Simulation summary

When Cl at the Σ5 (210)[001] symmetric tilt grain boundary in fcc Rh (substituting for Rh, 1.24 solute atoms per nm²) is calculated with r2SCAN, the shortest Cl-Rh distance is 2.26 Å, the Bader charge of the Cl solute is -0.41 e and the expansion normal to the boundary, relative to the clean one is 0.01 Å.
When an O atom (of a hydroxyl; neighbours Zn at 2.05 Å (which has 5 O), In at 2.24 Å (6 O), Zn at 2.24 Å (4 O); H at 0.972 Å; 0.97 Å from the defect) at interstitial H (charge -1; as a hydroxyl; nearest metals Zn at 2.5 Å, In at 2.6 Å, Zn at 2.6 Å, Zn at 2.9 Å and Zn at 3.0 Å) in a-In–Ga–Zn–O with cation ratio In:Ga:Zn = 1:1:2 is calculated with r2SCAN (remark: not checked against measurements; a learned potential made the glass; it may ionize in a larger cell; metals trap two of the electrons, and in HSE06 such forms are almost never as stable as charge +1; includes a lasting rearrangement of the glass; without the cell's charged background, about 0.2 eV higher per unit of positive charge; with the core hole its sign may differ), the initial-state O 1s binding-energy shift (relative to its element's mean in the defect-free film) is 0.56 eV and the initial-state O 1s binding-energy shift (relative to the same atom without the defect) is 0.41 eV.
When interstitial O in amorphous Ga-Zn oxide (Ga:Zn = 1:5) (at a site where it rests at charge 0 as a peroxide ion, with O bonded to Zn at 2.03 Å, Zn at 2.04 Å, and O bonded to Zn at 1.90 Å, Zn at 2.16 Å) is calculated with r2SCAN (remark: a learned potential made the glass; not checked against measurements, and a related check on crystals missed; one site in one model), the transition level above valence band (0/-2) is 0.18 eV.
When Hf9 Ni11 [#87] (r2SCAN-relaxed structure) is calculated with LAK, the product ρλ of resistivity and mean free path (constant mean free path, along a) is 23.2 ×10⁻¹⁶ Ω m², the product ρλ of resistivity and mean free path (constant mean free path, along c) is 21.8 ×10⁻¹⁶ Ω m² and the product ρλ of resistivity and mean free path (constant mean free path, from the conductivity's mean over directions) is 22.7 ×10⁻¹⁶ Ω m².
When the reaction GeH4 → GeH3* + H* on bare Si0.5Ge0.5(100), with buckled dimers (p(2×2)) (1.22 nm² cell) is calculated with optB88-vdW//r2SCAN+rVV10 (remark: not checked against measurements; one random arrangement of the alloy), the reaction energy (from the separated reactants to the adsorbed products) is -1.59 eV.
When the gas-phase dissociative electron attachment e⁻ + AlCl2(SMe) → AlCl2⁻ + SMe is calculated with CCSD(T)//ωB97X-D3(BJ) (remark: not checked against measurements), the thermochemical threshold energy at 0 K is 1.47 eV.
When the reaction Hf(NEtMe)4 → Hf(NEtMe)3* + NEtMe* (Hf(NEtMe)4 = tetrakis(ethylmethylamido)hafnium) at a full inhibitor layer of (dimethylamino)trimethylsilane (bound by SiMe3(NMe2) → SiC5H14N* + ½ H2; 1.9 per nm²) on bare Ru(0001) (1.57 nm² cell, gas at 10 Pa) is calculated with transition-state theory on rev-vdW-DF2//r2SCAN+rVV10 (remark: not checked against measurements; from a constrained structure, not a true saddle; the inhibitors move aside, over an unknown barrier; the product can fall back, so it assumes a further step that takes 1 s; with estimated vibrations), the log10 of the net rate per site in s⁻¹, ignoring competing reactions (150 °C) is -32.2, the log10 of the net rate per site in s⁻¹, ignoring competing reactions (250 °C) is -29.9 and the log10 of the net rate per site in s⁻¹, ignoring competing reactions (350 °C) is -28.4.
When the aqueous half-reaction [IrCl4(H2O)2] + e⁻ ⇌ [IrCl4(H2O)2]⁻ is calculated with ωB97M-V/SMD//B3LYP-D4 with 12 explicit outer waters (remark: the method's mean absolute error on like measurements is 0.19 V), the standard reduction potential vs SHE is 1.51 V.
We ran RPBE//rev-vdW-DF2 on the reaction [IrCl3]2(g) → 2 Ir(s) + 3 Cl2(g) (remark: this method missed its lab check, putting depositions too far uphill) and found that its electronic reaction energy is 1.78 eV, its reaction free energy with each gas at 1 bar (200 °C) is 0.54 eV, its reaction free energy with each gas at 1 bar (300 °C) is 0.30 eV and its reaction free energy with each gas at 1 bar (400 °C) is 0.06 eV.
When a substitutional lead dopant in diamond cubic Si (charge state 0, 1×10²⁰ defects per cm³) is calculated with HSE06 (partly with r2SCAN force constants) + T-matrix and Boltzmann transport (remark: the same calculation in r2SCAN missed its lab check), the lattice thermal conductivity at 300 K (free paths limited by boundaries to 20 nm) is 13.8 W/(m K), the lattice thermal conductivity at 300 K (free paths limited by boundaries to 100 nm) is 27.0 W/(m K) and the lattice thermal conductivity at 300 K (free paths limited by boundaries to 1000 nm) is 39.0 W/(m K).
We ran optB88-vdW//rev-vdW-DF2 on beta-RuP₄ (remark: not checked against measurements) and found that its harmonic free energy of formation at 200 °C (from solid Ru and black phosphorus) is -0.415 eV/atom, its harmonic free energy of formation at 300 °C (from solid Ru and black phosphorus) is -0.409 eV/atom and its harmonic free energy of formation at 400 °C (from solid Ru and black phosphorus) is -0.403 eV/atom.
When YZn3 [Pnma] (r2SCAN structure, axes b < a < c) is calculated with LAK + Boltzmann transport with a constant mean free path (remark: the same calculation in r2SCAN missed its lab check), the apparent carrier density from the size of the mean Hall coefficient at 295 K is 1.91 ×10²² cm⁻³ and the Hall mobility at 295 K per nm of mean free path is 1.87 cm²/(V s).
When a Ga atom (with a share of the trapped electrons; neighbours O at 1.86, 1.90 and 1.94 Å; nearest metal Ga at 2.46 Å; 5.19 Å from the defect) at an O vacancy holding one H (charge -1; as H on metal; the missing O was bonded to 2 In and 2 Zn; nearest metals In at 2.0 Å, Zn at 2.0 Å, In at 2.5 Å, Zn at 2.8 Å and Ga at 3.6 Å) in InGaZnO₄ with an amorphous structure is calculated with r2SCAN (remark: such values missed their lab check; a learned potential made the glass; it may ionize in a larger cell; metals trap two of the electrons, and in HSE06 such forms are almost never as stable as charge +1), the quadrupole coupling C_Q of ⁷¹Ga is -18.2 MHz and the field-gradient asymmetry η is 0.64.
When an ordered monolayer of the phosphonic acid C12H27O3P (R-PO(OH)2 → RPO3H* + H*, R = dodecyl, H* on a surface anion) on bare wurtzite ZnO(10-10) (3.98 molecules per nm², 2 per cell) is calculated with rev-vdW-DF2 (remark: not checked against measurements; a proton has passed between the heads, so the equation gives their average form), the reaction energy per molecule (from the uncoated surface and the gas, negative if favourable) is -3.79 eV and the reaction energy per area (from the uncoated surface and the gas, negative if favourable) is -15.1 eV/nm².
We ran RPBE//rev-vdW-DF2 on SiH₃Br on Si-terminated Mo₃Si(110) (remark: the same calculation in rev-vdW-DF2 missed its lab check; some starts fell apart, so it may be short-lived) and found that its adsorption energy (negative if bound) is -0.92 eV and its formation energy (against SiH4(g), HBr(g) and H2(g)) is -1.60 eV.
We ran a collision-limit estimate on CCSD(T)//PBE0-D3(BJ) on the gas-phase reaction AlF3(NMe3) → AlF3 + NMe3 (remark: not checked against measurements) and found that its log10 of an upper bound on the high-pressure rate constant in s⁻¹ (200 °C) is -2.6, its log10 of an upper bound on the high-pressure rate constant in s⁻¹ (300 °C) is 1.0 and its log10 of an upper bound on the high-pressure rate constant in s⁻¹ (400 °C) is 3.6.